Computed values

Ir4CoV4 (No. 139) was studied in r²SCAN, where its volume equals 13.3 Å³ per atom.
Within r²SCAN, Nb4W3Mn (P4/mmm) is found to have a volume of 16.5 Å³ per atom.
MgRb4Cl6 (No. 167) was studied in r2SCAN+rVV10, where its volume equals 30.2 Å³ per atom.
Rb4RhGeCl12 (P4/mmm) was studied in r2SCAN+rVV10, where its volume equals 26.2 Å³ per atom.
Cu2Ge2As3P (No. 5) was studied in r²SCAN, where its volume equals 20.5 Å³ per atom.
Within r²SCAN, Sn3In3U2 (No. 47) is found to have a volume of 25.3 Å³ per atom.
Within r²SCAN, Au4AgY5 (No. 123) is found to have a volume of 23.2 Å³ per atom.
Within r²SCAN, PuAsN (No. 63) is found to have a volume of 18.0 Å³ per atom.
C16H12CoO6 (No. 14) was studied in r2SCAN+rVV10, where its volume equals 9.4 Å³ per atom.
PaRb2I4Cl2 (No. 12) was studied in r2SCAN+rVV10, where its volume equals 39.6 Å³ per atom.
Cu4PdSi (No. 12) was studied in r²SCAN, where its volume equals 12.2 Å³ per atom.
CaMgCdCl6 (P-31c) was studied in r2SCAN+rVV10, where its volume equals 24.2 Å³ per atom.
Pt2Pd8Te (No. 12) was studied in r²SCAN, where its volume equals 15.5 Å³ per atom.
Sn2Ru2La7 (No. 44) was studied in r²SCAN, where its volume equals 30.9 Å³ per atom.
WU3Tl2O12 (No. 2) was studied in r2SCAN+U, where its volume equals 18.8 Å³ per atom.
CdTlKF4 (No. 107) was studied in r²SCAN, where its volume equals 18.4 Å³ per atom.
Within r2SCAN+U, BaCeCl5 (C2/c) is found to have a volume of 27.4 Å³ per atom.
Au3Cu4 (No. 139) was studied in r²SCAN, where its volume equals 14.1 Å³ per atom.
Y3IrGa3Si2 (P-62m) was studied in r²SCAN, where its volume equals 19.2 Å³ per atom.
BaTaO2N (P4mm) was studied in r²SCAN, where its volume equals 14.3 Å³ per atom.
Within r²SCAN, ReFr5O6 (No. 12) is found to have a volume of 23.5 Å³ per atom.
Within r2SCAN+U+rVV10, CoLiBr3 (No. 40) is found to have a volume of 27.5 Å³ per atom.
Ca2TeS (No. 166) was studied in r2SCAN+rVV10, where its volume equals 27.1 Å³ per atom.
Within r²SCAN, GaNi6Co (No. 123) is found to have a volume of 10.9 Å³ per atom.